Simulation summary

r2SCAN meta-GGA run on tetragonal potassium orthovanadate (I-42m) finished: density ρ = 2.60 g/cc, energy relative to competing phases = 57 meV per atom, cohesive energy = 4.64 eV/atom